Q: What does r2SCAN give for rhombohedral InGaZnO4 (R3m) with Ce substituting for 25% of the Ga (3.1×10²¹ dopants per cm³) (gallium and zinc occupying different crystal layers, neutral dopant superlattice, r2SCAN cell parameters of the undoped host, SOC excluded) (remark: not checked against measurements; its carriers are neither clearly free nor bound)?
A: The mean energy of the lowest minority-spin Ce f level in the conduction band (above the valence band edge) is 3.87 eV, the bottom of the lowest minority-spin Ce f level in the conduction band (above the valence band edge) is 3.55 eV, the top of the lowest minority-spin Ce f level in the conduction band (above the valence band edge) is 3.95 eV, the filling of the lowest minority-spin Ce f level in the conduction band is 0.0 % and the share on Ce of the lowest minority-spin Ce f level in the conduction band is 76 %.